Computed values

A C atom (in C6H6N; bonded to H and 2 C; one of 5 alike) of the adsorbed product of the step OH* + aniline → NHPh* + H2O on amorphous SiO2 bearing 4.1 OH groups per square nanometer (coverage 0.69 × 10¹⁴ cm⁻²) was studied in r²SCAN on r²SCAN+rVV10 geometries (remark: one small patch, and a learned potential made the glass; the surface is metastable, as it has a lower form; the product may have lower forms), where its Bader charge of C (ground state) equals -0.05 e, its Bader charge of C (with the core hole, counting its charge) equals -1.24 e, its adsorbate's gain of Bader electrons with the core hole (which overstates the charge transfer) equals 0.08 and its range of the initial-state C 1s shifts over the like atoms (highest less lowest) equals 0.34 eV.
A N substitutional on P in indium phosphide (charge 0, Td symmetry, local vibrational mode: the only one, 3-fold degenerate) was studied in r2SCAN, where its share of the mode's kinetic energy (on the defect's N) equals 0.94.
Within r²SCAN+rVV10, the reaction C6H17N2Si* + H2 → SiMe2(NMe2)2 + H* at a full inhibitor layer of bis(dimethylamino)dimethylsilane (bound by SiMe2(NMe2)2 → SiC6H17N2* + ½ H2; 0.7 per nm²) on bare Co(0001) surface (surface cell area 1.47 nm²) (remark: this method missed its lab check on layers' densities and losses; a higher saddle may lie on the way; includes a rearrangement of the surface) is found to have an activation barrier (from the adsorbed state) of 0.52 eV.
Within LAK on r²SCAN geometries, a Ga atom (bonded to 4 O; to 5 O without the defect; 2.96 Å from the defect) at an O vacancy holding one H (charge -1; as H on metal; the missing O was bonded to 2 In and 1 Ga; nearest metals Zn at 1.5 Å, In at 1.9 Å, Zn at 2.1 Å, Zn at 2.6 Å and Ga at 3.0 Å) in amorphous phase of InGaZnO4 (270 K/ps quench) (remark: such values missed their lab check; a learned potential made the glass; metals trap two of the electrons, and in HSE06 such forms are almost never as stable as charge +1; includes a lasting rearrangement of the glass) is found to have a quadrupole coupling C_Q of ⁷¹Ga of 13.8 MHz.
C15 LuRh2 (space group Fd-3m) was studied in r2SCAN, where its lattice constant a equals 7.415 Å. When it is measured, a = 7.404 Å (C15).
Within LAK + Boltzmann transport with a constant mean free path, shandite-type In2Ni3S2 (r2SCAN-relaxed structure) (remark: not checked against measurements) is found to have a transverse orbital magnetoresistance Δρ/ρ (averaged over three axes, with field times mean free path at 100 T nm) of 2.4 %, a transverse orbital magnetoresistance Δρ/ρ (averaged over three axes, with field times mean free path at 1000 T nm) of 53 %, a longitudinal orbital magnetoresistance Δρ/ρ (averaged over three axes, with field times mean free path at 100 T nm) of 2.1 % and a longitudinal orbital magnetoresistance Δρ/ρ (averaged over three axes, with field times mean free path at 1000 T nm) of 36 %.
AlH3(N(CH3)3) adsorbed on Al/Ni-terminated NiAl(110) precovered with 2.4 acac per nm² (1.64 nm² cell, acac: acetylacetonate) was studied in optB88-vdW//rev-vdW-DF2 (remark: the same calculation in rev-vdW-DF2 missed its lab check on clean surfaces), where its adsorption energy (negative if bound) equals -1.78 eV.
Cu on Ga's site in beta-Ga2O3 (space group C2/m) (octahedral Ga site, neutral, 2 unpaired electrons, 1e20 defects/cm³) was studied in r²SCAN + T-matrix and Boltzmann transport (remark: this method missed its lab check; leaves out scattering by the defect's spin or reorientation), where its mean phonon-defect scattering rate from the mass change alone (1.5 THz) equals 0.0034 ns⁻¹, its mean phonon-defect scattering rate from the mass change alone (2 THz) equals 0.013 ns⁻¹, its mean phonon-defect scattering rate from the mass change alone (3 THz) equals 0.065 ns⁻¹, its mean phonon-defect scattering rate from the mass change alone (4 THz) equals 0.55 ns⁻¹ and its mean phonon-defect scattering rate from the mass change alone (6 THz) equals 0.83 ns⁻¹.
Within detailed balance with unit sticking on rev-vdW-DF2, CH3CCH_ads on molybdenum (110) (remark: this method missed its lab check on binding energies) is found to have a log10 of the desorption rate constant in s⁻¹ (200 °C) of -24.8, a log10 of the desorption rate constant in s⁻¹ (300 °C) of -17.5 and a log10 of the desorption rate constant in s⁻¹ (400 °C) of -12.3.
Within DD-r²SCAN, a single vacancy in cubic diamond (carbon) (spin-polarized, total moment 2 μB at charge state 0 and 3 μB at charge state -1, not the lowest-energy structure but a metastable one at charge state 0) (remark: such values missed their lab check) is found to have a vertical emission energy if radiative (electron capture at charge 0) of 3.22 eV, a vertical photoionization energy (electron release from charge -1) of 3.45 eV, a vertical emission energy if radiative (hole capture at charge -1) of 2.14 eV and a vertical photoionization energy (hole release from charge 0) of 2.36 eV.
the reaction CH3C(CH2)CHC(CH3)CH2O* → dmpd* + O* on Ru(0001) (dmpd: 2,4-dimethylpentadienyl) was studied in non-spin-polarized r²SCAN+rVV10//rev-vdW-DF2 in VASP (remark: the same calculation in rev-vdW-DF2 missed its lab check; these minima needn't be the lowest), where its forward barrier from the local minimum just before the transition state equals 0.699 eV and its reverse barrier from the local minimum just after the transition state equals 1.625 eV.
gaseous MoOCl(OH)⁺ (cation of: chloro(hydroxo)oxomolybdenum) was studied in ωB97M-V//ωB97X-D3(BJ), where its ground-state spin multiplicity equals 2.
HfCl4 adsorbed on a full inhibitor layer of butylphosphonic acid (bound by BuPO3H2 → PC4H10O3* + ½ H2; 5.4 per nm²), less one molecule per cell, on bare W(110) surface (surface cell area 1.48 nm², p = 10 Pa) was studied in transition-state theory on rev-vdW-DF2//r²SCAN+rVV10 (remark: not checked against measurements; the adsorbed precursor has a lower state, perhaps behind a barrier; the reference layer relaxed to a lower form; with estimated vibrations), where its log10 of the equilibrium fractional coverage by the intact molecule, ignoring reactions (250 °C) equals -9.3.
Within r²SCAN+rVV10, SiMe4 adsorbed on fluorinated monoclinic HfO2(-111), with 18.3 F per nm² (0.76 intact molecules per nm²) (remark: not checked against measurements; the surface is metastable, as it has a lower form; a bond of the surface opens) is found to have an adsorption energy (negative if bound) of -0.43 eV.
An O atom (bonded to 4 Zn; 3.49 Å from the defect) at an O vacancy (charge +2; the missing O was bonded to 2 In and 2 Zn; nearest metals Zn at 2.0 Å, Zn at 2.4 Å, In at 2.4 Å, In at 2.7 Å and Zn at 3.0 Å) in amorphous 5:1:6 indium-gallium-zinc oxide was studied in HSE06 on r²SCAN geometries (remark: such values missed their lab check; a learned potential made the glass), where its quadrupole coupling C_Q of ¹⁷O equals -3.63 MHz.
Within r²SCAN+rVV10, antipolar orthorhombic Pbca ZrO2 with cation fractions of 12.5% lutetium and 12.5% niobium (zero external stress, random alloy modelled by one Zr24Lu4Nb4O64 SQS) (remark: not checked against measurements) is found to have a shortest edge of the pseudocubic cell of 5.028 Å, a middle edge of the pseudocubic cell of 5.086 Å and a longest edge of the pseudocubic cell of 5.253 Å.